Computed values

Calculations on Li$_8$Hf$_7$N$_{12}$ (#12) with DFT (r2SCAN) yield a ΔE vs. competing phases of 21 meV atom⁻¹.

Calculations on ZnSnClF$_3$ (#160) with r2SCAN+rVV10 yield an average volume per atom of 21.9 Å3/atom.

With r2SCAN+rVV10, we obtain for TcIn$_{15}$Al$_{16}$Sb$_{31}$Te (#8) a calculated band gap of 0.43 eV.

With DFT (r2SCAN), we obtain for calcite-type CrBO$_3$ a calculated smallest direct gap of 2.66 eV.